{"formula": "alpha-quartz SiO2", "sg": "P3221, #154", "case": "C_{Si}–V_{O}, net magnetization 0 μB (q = 0), 1 μB (q = -1), metastable geometry for q = -1", "xc": "r2SCAN", "remark": "such energies were too low in their lab check", "vertical electron photoionization energy of the defect in charge state -1 [eV]": 2.43, "vertical photoluminescence energy for hole capture at charge -1 [eV]": 4.17}
{"formula": "hexagonal La2O3", "case": "Cu_{La}, N↑ − N↓ equivalent to 2 μB at q = +2 and 1 μB at q = +1", "xc": "r2SCAN", "remark": "it has rearranged away from the named sites; the same atoms are lower as another defect; one charge would lose its carrier to a band; the host also self-traps holes; such energies were too low in their lab check", "vertical photoionization energy for hole emission from charge state +2 [eV]": 0.42}
{"formula": "HfZrO4", "sg": "Pc", "case": "Sr on Hf's site, net spin 2 μB at charge +2 and 1 μB at charge +1", "xc": "HSE06", "remark": "the same atoms are lower as another defect; the host also self-traps holes; such energies were too low in their lab check", "vertical photoionization energy for hole emission from charge state +2 [eV]": 2.13}
{"formula": "monoclinic ZrO2", "case": "F_{O}, O site type: 3 × Zr at mean 2.09 Å, spin polarization 0 μB at q = +1 and 1 μB at q = 0", "xc": "DD-r2SCAN", "remark": "such values missed their lab check", "vertical electron photoionization energy of the defect in charge state 0 [eV]": 1.41}
{"formula": "4H-SiC", "sg": "P63mc", "case": "vacancy of C next to interstitial H, on the quasi-cubic site of C, net spin 1 μB at charge 0 and 0 μB at charge -1", "xc": "r2SCAN", "remark": "such energies were too low in their lab check", "vertical electron photoionization energy of the defect in charge state -1 [eV]": 0.86, "vertical photoluminescence energy for hole capture at charge -1 [eV]": 1.75}
{"formula": "cubic Y2O3", "sg": "Ia-3", "case": "interstitial H, net spin 0 μB at charge +1 and 1 μB at charge 0", "xc": "DD-r2SCAN", "remark": "one charge is never the lowest (negative U); such values missed their lab check", "vertical electron photoionization energy of the defect in charge state 0 [eV]": 2.42}
{"formula": "AlAs", "case": "O_{As}, N↑ − N↓ equivalent to 1 μB at q = 0 and 0 μB at q = -1", "xc": "HSE06", "remark": "such energies were too low in their lab check", "vertical electron photoionization energy of the defect in charge state -1 [eV]": 1.55, "vertical photoluminescence energy for hole capture at charge -1 [eV]": 0.54}
{"formula": "InP", "case": "Ru_{In}, N↑ − N↓ equivalent to 1 μB at q = 0 and 2 μB at q = -1", "xc": "HSE06", "remark": "such energies were too low in their lab check", "vertical electron photoionization energy of the defect in charge state -1 [eV]": 0.28, "vertical photoluminescence energy for hole capture at charge -1 [eV]": 1.07}
{"formula": "anatase TiO2", "sg": "I41/amd, #141", "case": "N_{O}, net magnetization 1 μB (q = +2), 0 μB (q = +1), metastable geometry for q = +2", "xc": "HISS", "remark": "one charge is never the lowest (negative U); such values missed their lab check", "vertical electron photoionization energy of the defect in charge state +1 [eV]": 2.89}
{"formula": "monoclinic HfO2", "sg": "P21/c", "case": "W on Hf's site next to a vacancy of Hf, net spin 2 μB at charge +2 and 1 μB at charge +1", "xc": "DD-r2SCAN", "remark": "the same atoms are lower as another defect; the pair isn't bound at some charges; the host also self-traps holes; such values missed their lab check", "vertical photoionization energy for hole emission from charge state +2 [eV]": 3.09}
{"formula": "diamond cubic Si", "sg": "Fd-3m", "case": "Bi on Si's site next to interstitial F, net spin 0 μB at charge +2 and 1 μB at charge +1", "xc": "r2SCAN", "remark": "one charge is never the lowest (negative U); the pair isn't bound at some charges; such energies were too low in their lab check", "vertical electron photoionization energy of the defect in charge state +1 [eV]": 0.40, "vertical photoluminescence energy for hole capture at charge +1 [eV]": 0.38}
{"formula": "beta-Si3N4", "sg": "P63/m", "case": "Ge on Si's site next to interstitial H, net spin 1 μB at charge -2 and 0 μB at charge -3, in a metastable form at charge -2", "xc": "HISS", "remark": "it has rearranged away from the named sites; one charge is never the lowest (negative U); the pair isn't bound at some charges; such values missed their lab check", "vertical electron photoionization energy of the defect in charge state -3 [eV]": 3.00, "vertical photoluminescence energy for hole capture at charge -3 [eV]": 3.63}
{"formula": "ZnSe", "case": "Se_{Zn}, N↑ − N↓ equivalent to 0 μB at q = 0 and 1 μB at q = -1", "xc": "r2SCAN", "remark": "a lower electronic state was found; such energies were too low in their lab check", "vertical electron photoionization energy of the defect in charge state -1 [eV]": 1.28, "vertical photoluminescence energy for hole capture at charge -1 [eV]": 0.60}
{"formula": "ZnO", "case": "Ir_{Zn}, N↑ − N↓ equivalent to 2 μB at q = +1 and 3 μB at q = 0", "xc": "DD-r2SCAN", "remark": "a lower electronic state was found; such values missed their lab check", "vertical electron photoionization energy of the defect in charge state 0 [eV]": 2.31, "vertical photoluminescence energy for hole capture at charge 0 [eV]": 1.04}
{"formula": "beta-Ga2O3", "case": "Re_{Ga}, Ga site surrounded by 6 O atoms averaging 2.00 Å away, m_tot(q = +4) = 0 μB, m_tot(q = +3) = 1 μB, q = +4 not in its ground-state configuration", "xc": "DD-r2SCAN", "remark": "the host also self-traps holes; such values missed their lab check", "vertical photoionization energy for hole emission from charge state +4 [eV]": 2.15}
{"formula": "GaP", "case": "Os_{Ga}, N↑ − N↓ equivalent to 2 μB at q = -1 and 3 μB at q = -2", "xc": "r2SCAN", "remark": "the spin is unsure; such energies were too low in their lab check", "vertical electron photoionization energy of the defect in charge state -2 [eV]": 0.30, "vertical photoluminescence energy for hole capture at charge -2 [eV]": 1.54, "vertical photoionization energy for hole emission from charge state -1 [eV]": 1.83}